{"compound": "TaCu3Zn2", "space_group": "No. 123", "system": "neutral zinc monovacancy, 24-atom supercell", "method": "vdW-DF-C09", "density of states within about 0.4 eV of the Fermi level [states/eV per atom]": 0.474}